r2SCAN on HSE06 geometries run on wurtzite GaN (space group P63mc), Ca on Ga's site next to Mg on Ga's site, charge -1, spin 1/2, about Cs symmetry, nucleus: Ga with 4 N at 1.93 to 1.94 Å, 1.93 Å from the atom with the most spin, mean of 2 alike (remark: the isotropic part lacks core polarization; in a test radical the isotropic part was over 25% off the all-electron value) finished: ⁶⁹Ga isotropic hyperfine coupling = -98.9 MHz, ⁶⁹Ga anisotropic hyperfine parameter b (A∥ = a + 2b) = 1.61 MHz